* AgCu3ScMg (space group No. 160): PBEsol bulk modulus 110 GPa